Calculated properties

Cu4O(PO4)2 (space group Pnma) by r2SCAN+U -> average net Bader charge per Cu atom 1.29 e, average net Bader charge per P atom 3.88 e, average net Bader charge per O atom -1.44 e
CaPtSn4 (space group P21/m) by r2SCAN meta-GGA -> average net Bader charge per Ca atom 1.39 e, average net Bader charge per Pt atom -1.33 e, average net Bader charge per Sn atom -0.02 e